{"compound": "gaseous SiF2(NHMe)⁺", "system": "singlet, cation of: difluoro(methylamido)silicon", "method": "ωB97X-D3(BJ)", "Hirshfeld charge of the silicon atom [e]": 0.94, "Hirshfeld charge on each F atom [e]": -0.09, "Hirshfeld charge on the methylamido ligand [e]": 0.24}
{"compound": "bare platinum(111)", "system": "tetrakis(dimethylamido)hafnium adsorbed on a full inhibitor layer of aniline (bound by aniline → aniline*; 1.8 per nm²), less one molecule per cell,, simulation cell cross-section 1.67 nm²", "method": "rev-vdW-DF2//r2SCAN+rVV10", "remark": "not checked against measurements", "molecular E_ads, negative for exothermic adsorption [eV]": -1.95}
{"compound": "CH₃C(CH₂)NCCHN/CoAl(110) with mixed Al/Co termination", "method": "optB88-vdW//rev-vdW-DF2", "remark": "the same calculation in rev-vdW-DF2 missed its lab check", "reaction energy to form it from the gases CH₄, NH₃ and H₂ [eV]": 5.12}
{"compound": "reaction Zr(CH3)Cp2* → Zr(CH3)(Cp)* + (Cp)* on Si-terminated ZrSi2(021) (axes c < a < b)", "method": "harmonic transition-state theory on rev-vdW-DF2", "remark": "this method missed its lab check on barriers; DFT didn't follow the whole path; further bonds break past the saddle", "log10 of the rate constant of the forward reaction in s⁻¹ at 200 °C": 6.0, "log10 of the rate constant of the forward reaction in s⁻¹ at 300 °C": 7.3, "log10 of the rate constant of the forward reaction in s⁻¹ at 400 °C": 8.3, "lg(k_rev/s⁻¹) at 300 °C, site-normalised, unit coverages": 4.3}
{"compound": "Cd adatom on suspended graphene with a 5-7 tilt grain boundary (misorientation angle 21.8°)", "system": "adsorbed state, relaxed", "method": "r2SCAN+rVV10", "remark": "this method missed its lab check", "atom–sheet distance, measured from the sheet's mid-plane [Å]": 3.36}
{"compound": "gas-phase electron-impact dissociative ionization e + FeF(CO)₄ → Fe(CO)₄⁺ + F + 2e", "method": "r2SCAN-D4//ωB97X-D3(BJ)", "remark": "not checked against measurements; a ground state's spin is unsure", "thermochemical threshold at 0 K [eV]": 11.50}
{"compound": "the gas-phase ligand exchange MoO2I2 + Al(CH3)3 → MoO2(CH3)I + Al(CH3)2I", "method": "ωB97M-V//ωB97X-D3(BJ)", "remark": "not checked against measurements", "singlet TS enthalpy relative to isolated reactants (T = 298 K) [kJ/mol]": -32.3}
{"compound": "zinc-blende boron phosphide", "system": "point defect Siᵢ, charge state 0, defect concentration 1×10²⁰ cm⁻³, T = 300 K, within the RTA", "method": "PBEsol (partly with r2SCAN force constants) + T-matrix and Boltzmann transport", "remark": "the same calculation in r2SCAN missed its lab check; from a small supercell, whose images affect the defect strongly", "50% accumulation frequency of the lattice thermal conductivity [THz]": 2.8, "MFP at the 50% point of the phonon thermal conductivity accumulation function [nm]": 990}
{"compound": "single Cu adatom at an In-substituted A-type step of Cu(111), with every second edge atom replaced by In", "method": "transition-state theory on RPBE with r2SCAN+rVV10's prefactor", "remark": "the same calculation in r2SCAN+rVV10 missed its lab check on barriers; the adatom is metastable, as it's lower once it enters or rearranges the surface; the added element's arrangement is assumed; only a scale, as the barrier is under 3 kT", "terrace site-to-site jump frequency per path at 25 °C [s⁻¹]": 2.6e+11, "terrace site-to-site jump frequency per path at 100 °C [s⁻¹]": 3.9e+11, "terrace site-to-site jump frequency per path at 250 °C [s⁻¹]": 6.2e+11, "terrace site-to-site jump frequency per path at 400 °C [s⁻¹]": 8.1e+11}
{"compound": "4H-silicon carbide", "system": "point defect Co_Si, polytype 4H, site Si_h, q = +1, carrier scattering excluded, direction-averaged", "method": "HSE06 (partly with r2SCAN force constants) + T-matrix and Boltzmann transport", "remark": "the same calculation in r2SCAN missed its lab check on dopants that give free carriers; the defect's scattering is probably a little low; from a small supercell, whose images affect the defect strongly", "κ_lat(300 K) at a defect concentration of 1×10¹⁷ cm⁻³ [W/(m·K)]": 471, "300 K lattice thermal conductivity at a defect density of 1E18 cm-3 [W/(m·K)]": 463, "lattice thermal conductivity at room temperature for a defect concentration of 1 × 10¹⁹ cm⁻³ [W/(m·K)]": 407, "phonon thermal conductivity at room temperature and a defect density of 1 × 10²⁰ cm⁻³ [W/(m·K)]": 252, "phononic thermal conductivity at room temperature with 1 × 10²¹ defects per cubic centimetre [W/(m·K)]": 115}
{"compound": "amorphous oxide with a metal composition of In:Ga:Zn = 2:3:1", "system": "In atom (neighbours O at 2.08, 2.08, 2.20, 2.23, 2.29 and 2.50 Å; nearest metal Ga at 3.03 Å; 3.99 Å from the defect) at interstitial H (charge 0; as H on metal; nearest metals Zn at 1.8 Å, Ga at 2.2 Å, In at 2.5 Å, Ga at 3.2 Å and Ga at 3.4 Å)", "method": "r²SCAN", "remark": "a learned potential made the glass; the structure isn't a minimum in HSE06; this form is never the stable one in HSE06", "s-channel spin population in the atom's projector augmented-wave sphere [electrons]": -0.001, "p component of the local spin magnetization in the PAW sphere [electrons]": 0.001, "n_d↑ − n_d↓ in the atom's PAW sphere [electrons]": 0.004}
{"compound": "SiO₂/strained-Si₀.₅Ge₀.₅(001) (in-plane lattice constant of Si)", "system": "Si dangling bond (backed by two Si and one Ge, a centre of the Pb family) with B in place of the Si (charge -1; spin moment 1 μB; 1.1 Å into the Si0.5Ge0.5 from the interface; nearest its centre are B at 0.0 Å, Si at 1.9 Å and Si at 2.0 Å) in a stack", "method": "PBEsol on HSE06 geometries", "remark": "atoms' shifts narrowly missed their lab check; one small model of the interface; the alloy is an ordered stand-in", "defect-induced initial-state Si 2p core-level shift for one atom 1.9 Å from the defect center [eV]": -0.58, "defect-induced initial-state Si 2p core-level shift for one atom 2.0 Å from the defect center [eV]": -0.47, "defect-induced initial-state Ge 2p core-level shift for one atom 2.1 Å from the defect center [eV]": -0.44, "defect-induced initial-state O 1s core-level shift for one atom 3.0 Å from the defect center [eV]": -0.45, "defect-induced initial-state O 1s core-level shift for one atom 3.2 Å from the defect center [eV]": -0.42, "average initial-state Ge 2p BE shift due to the defect for 2 atoms 3.5 Å from its center [eV]": -0.35}
{"compound": "amorphous oxide with a metal composition of In:Ga:Zn = 4:1:1", "system": "O atom (bonded to 3 In and 1 Zn; 3.71 Å from the defect) at an O vacancy (charge +2; the missing O was bonded to 1 In, 1 Ga and 2 Zn; nearest metals In at 2.3 Å, Zn at 2.4 Å, Zn at 2.5 Å, Ga at 3.1 Å and Zn at 3.2 Å)", "method": "HSE06 on r2SCAN geometries", "remark": "such values missed their lab check; a learned potential made the glass; includes a lasting rearrangement of the glass; the sign means little, as η is near 1", "¹⁷O QCC (C_Q) [MHz]": 2.45}
{"compound": "B2 AuZn", "space_group": "Pm-3m", "system": "r2SCAN structure", "method": "r2SCAN with spin–orbit coupling + Boltzmann transport with a constant mean free path", "remark": "the same calculation in r2SCAN missed its lab check; the lattice has imaginary phonons at 295 K in one or more functionals", "n_H(295 K) from the magnitude of the mean Hall coefficient [×10²² cm⁻³]": 15.9, "μ_H(295 K) per nm of mean free path [cm² V⁻¹ s⁻¹]": 0.469}
{"compound": "amorphous InGaZnO4 of low density (4.75 g/cm³)", "system": "hydroxyl's O at interstitial H (charge +1)", "method": "LAK with a full core hole on r2SCAN geometries", "remark": "such values missed their lab check; a learned potential made the glass; some sites include a lasting rearrangement of the glass", "⟨E_onset⟩ of O K-edge XAS over the 6 sites bound to 1 In and 2 Zn (σ = 0.25 Mb, 1 eV smearing, energy scale set by the measured ZnO peak) [eV]": 533.33, "normalized first moment of the O K-edge absorption spectrum over 528–548 eV (1 eV broadening, calibrated to the measured ZnO peak, 16-site average) [eV]": 539.10, "O K-edge absorption centroid (528–548 eV, 1 eV broadening, calibrated to the measured ZnO peak, minimum over 16 sites) [eV]": 538.58, "centre of gravity of the oxygen K-edge X-ray absorption from 528 to 548 eV, with 1 eV broadening and the energy scale set by the measured ZnO peak, largest of 16 site values [eV]": 539.59, "site-to-site variation (1σ) in the O K-edge XAS centroid energy across 16 sites [eV]": 0.32, "centroid of the O K-edge X-ray absorption spectrum between 528 and 548 eV, broadened by 1 eV, aligned to the experimental peak of ZnO and averaged over the 3 sites where O is coordinated by 2 In [eV]": 538.98}
{"compound": "a-SiO₂ with a surface OH coverage of 4.1 per nm²", "system": "reaction [C11H19O2]* + HfCl4 → Cl* + [C11H19O2]HfCl3 at a full inhibitor layer of 2,2,6,6-tetramethyl-3,5-heptanedione (enol) (bound by Hthd + OH* → C11H19O2* + H2O; 1.4 per nm²), simulation cell cross-section 1.45 nm²", "method": "optB88-vdW//r2SCAN+rVV10", "remark": "not checked against measurements; an unconfirmed saddle; one patch of a glass that a learned potential made; the reference layer relaxed to a lower form; the slab has a lower form", "apparent activation energy relative to the separated reactants [eV]": 1.20, "activation energy from the adsorbed state [eV]": 2.29}
{"compound": "molybdenum mononitride (MoN)", "space_group": "Pnma, no. 62", "system": "Cu in solid solution, chemical potentials bounded by the elemental phases or spontaneous vacancy formation, competing compounds not considered", "method": "RPBE on r2SCAN geometries", "remark": "not checked against measurements; the perfect host can distort, which makes this less sure; this route is in doubt", "Mo-rich equilibrium activation enthalpy of interstitial diffusion, with its most stable site as the zero of energy [eV]": 6.03, "N-rich equilibrium activation enthalpy of interstitial diffusion, with its most stable site as the zero of energy [eV]": 6.47}
{"compound": "thermal ALD of NiSi2 on Si-terminated NiSi2(111) from NiCp(NO), then SiCl4, then H2", "system": "doses: 10 Pa for 2 s then 100 Pa for 10 s then 100 Pa for 10 s, with 5 s purges", "method": "a mean-field microkinetic model on rev-vdW-DF2 (worse than guessing on published processes)", "remark": "this model missed its lab check; growth from the precursor alone may be false; the model has no sink for the precursor's carbon, so any that stays limits growth; some by-products' volatility is assumed; saturation is unsure, as dense layers rebuild the surface; no growth of NiSi2, with solid Si3N4 favoured; that may be false, as this functional puts deposition too far uphill", "net growth per cycle (GPC) of Ni at 100 °C [atoms/nm²]": 0.00, "net growth per cycle (GPC) of Si at 100 °C [atoms/nm²]": 0.00}
{"compound": "freestanding (101)-oriented rutile TiO₂ (P42/mnm) film 6 cation layers thick", "system": "pristine surfaces, ε_biaxial = +2%", "method": "r2SCAN+rVV10", "remark": "not checked against measurements", "mean interplanar spacing of cation planes 1 and 2 over both film surfaces, indexed from each surface inwards [Å]": 2.313, "mean interplanar spacing of cation planes 2 and 3 over both film surfaces, indexed from each surface inwards [Å]": 2.518, "mean interplanar spacing of cation planes 3 and 4 over both film surfaces, indexed from each surface inwards [Å]": 2.419}
{"compound": "amorphous In-Ga-Zn oxide (In:Ga:Zn = 1:3:2)", "system": "O atom (bonded to 1 Ga and 2 Zn; 3.97 Å from the defect) at interstitial H (charge -1; as a hydroxyl; nearest metals Ga at 2.5 Å, Zn at 2.5 Å, Ga at 2.6 Å, In at 3.0 Å and Zn at 3.4 Å)", "method": "r²SCAN", "remark": "not checked against measurements; a learned potential made the glass; metals trap two of the electrons, and in HSE06 such forms are almost never as stable as charge +1; without the cell's charged background, about 0.2 eV higher per unit of positive charge; with the core hole its sign may differ", "initial-state oxygen 1s core-electron binding energy minus its mean value in the film without defects [eV]": -0.29, "initial-state oxygen 1s core-electron binding energy minus that of the same atom without the defect [eV]": -0.06}
{"compound": "I_Nb in NbSi₂(10-12) (Si-terminated, site depth 1.2 Å)", "system": "I displaced from the lattice site after relaxation", "method": "rev-vdW-DF2", "remark": "this method missed its lab check on pure metals; a host atom moved far off its site; reference state: a host atom moved far off its site", "segregation energy ΔE_seg referenced to a like site 4.1 Å beneath the surface (negative values favour this site) [eV]": -4.82}
{"compound": "amorphous oxide with a metal composition of In:Ga:Zn = 2:1:3", "system": "O atom (bonded to 1 In, 1 Ga and 1 Zn; 2.91 Å from the defect) at interstitial H (charge -1; as H on metal; nearest metals Zn at 1.7 Å, In at 2.0 Å, Zn at 3.0 Å, In at 3.0 Å and Zn at 3.5 Å)", "method": "r²SCAN", "remark": "not checked against measurements; a learned potential made the glass; usually not the lowest form at this charge; without the cell's charged background, about 0.2 eV higher per unit of positive charge; with the core hole its sign may differ", "initial-state oxygen 1s core-electron binding energy minus its mean value in the film without defects [eV]": 0.01, "initial-state oxygen 1s core-electron binding energy minus that of the same atom without the defect [eV]": -0.18}
{"compound": "bare tungsten(110)", "system": "reaction [C5H4N]* + Mo(PhEt)2 → [C5H4N]Mo(PhEt)* + PhEt (Mo(PhEt)2 = bis(ethylbenzene)molybdenum) at a full inhibitor layer of pyridine (bound by pyridine → C5H4N* + ½ H2; 4.7 per nm²), 1.48 nm² periodic slab, gas held at 10 Pa", "method": "transition-state theory on r2SCAN+rVV10", "remark": "not checked against measurements; a structure isn't fully relaxed; from a constrained structure, not a true saddle; the final products' energy is unknown; with estimated vibrations", "base-10 logarithm of the per-site net rate in s⁻¹ at 150 °C, assuming no competing reactions": -51.9, "base-10 logarithm of the per-site net rate in s⁻¹ at 250 °C, assuming no competing reactions": -42.6, "base-10 logarithm of the per-site net rate in s⁻¹ at 350 °C, assuming no competing reactions": -36.2}
{"compound": "a free-standing (010) film of 6 cation layers cut from monoclinic (P21/c) HfO2", "system": "with 1 × (O added as a peroxide) on each face per 26 Å² cell", "method": "one-shot HSE06 on r2SCAN+rVV10 orbitals and geometries", "remark": "this method missed its lab check; the k-mesh can miss a band edge", "depth of the bulk valence band maximum below the average of the two surface vacuum levels [eV]": 8.90}
{"compound": "layered hexagonal (held flat) AlN with Ge on 12.5% of the cation sites and compensating vacancies on 4.17% of the cation sites", "system": "stress-free, one quasi-random Al40Ge6N48 cell", "method": "GGA-PBEsol", "remark": "not checked against measurements", "energy difference from the wurtzite phase, E − E_wurtzite [meV per formula unit]": 192.2}
{"compound": "HfAl", "space_group": "Cmcm, no. 63", "system": "point defect Vac_Hf", "method": "RPBE + defect scattering theory", "remark": "not checked against measurements", "Tr(Δρ_0)/(3c) (c → 0) [μΩ cm per at.%]": 43.4}
{"compound": "the gas-phase reaction MoCl5 + cyclo[OSiH2OSiH2OSiH2] → Mo(OSiH2OSiH2OSiH2Cl)Cl4", "system": "second reactant: a molecular model of a siloxane ring of three Si; surface modeled: silica", "method": "PW6B95-D3(BJ)//ωB97X-D3(BJ)", "remark": "not checked against measurements", "activation enthalpy ΔH‡ at 298 K for the doublet pathway from isolated reactants [kJ/mol]": 39.5}
{"compound": "the reaction Al(CH3CH(CH2)CH3)3Cl* → Al(CH3CH(CH2)CH3)2Cl* + CH3CH(CH2)CH3* on Al-terminated Al3Ta(110)", "method": "harmonic transition-state theory on r2SCAN+rVV10//rev-vdW-DF2", "remark": "the same calculation in rev-vdW-DF2 missed its lab check on barriers; a pose with a barely broken bond is lower; an earlier saddle may be higher; only an estimate, as no saddle converged; further bonds break past the saddle", "lg(k_rev/s⁻¹) at 300 °C, site-normalised, unit coverages": 2.9}
{"compound": "reaction Al(CH3CH(CH2)CH3)(CH3CH(CH3)O)* → Al(CH3CH(CH3)O)* + CH3CH(CH2)CH3* on Al-terminated γ-TiAl(110)", "method": "harmonic transition-state theory on r2SCAN+rVV10//rev-vdW-DF2", "remark": "the same calculation in rev-vdW-DF2 missed its lab check on barriers; the slab's lower magnetic state isn't used", "log10 of the rate constant of the forward reaction in s⁻¹ at 200 °C": 2.2, "log10 of the rate constant of the forward reaction in s⁻¹ at 300 °C": 4.1, "log10 of the rate constant of the forward reaction in s⁻¹ at 400 °C": 5.4, "lg(k_rev/s⁻¹) at 300 °C, site-normalised, unit coverages": 11.4}
{"compound": "gas-phase dissociation Rh(EtCp)(C2H4)2 → Rh(C2H4)2 + EtCp", "method": "PBE0-D3(BJ)//ωB97X-D3(BJ)", "remark": "not checked against measurements", "ΔE_diss(0 K) [eV]": 3.35}
{"compound": "near-interface oxygen vacancy in a-HfO₂/a-InGaZn₄O₇", "system": "site with 1 Hf, 1 In and 2 Zn neighbors in amorphous InGaZn₄O₇, 0.9 Å away from interface 2, electron chemical potential at the a-InGaZn₄O₇ VBM, with respect to O₂ molecules", "method": "HISS", "remark": "one site in one model; a nearby site is lower; a lower state of another sort isn't counted; not converged with the cell's size; a lower structure may be missing; not checked against measurements", "E_form(q = +2) [eV]": -0.35}
{"compound": "aqueous [Ge(H3SiO4)(OH)4]⁻", "system": "trigonal bipyramidal, singlet, ligand bound by 1 O, protonated at O ×3; ligand, in any protonation state: silicate", "method": "ωB97M-V/SMD//B3LYP-D4 with no outer waters", "Ge–O(ligand) WBI": 0.54, "lowest Wiberg index between germanium and a hydroxo ligand": 0.60, "largest Ge–hydroxide Wiberg bond order": 0.71}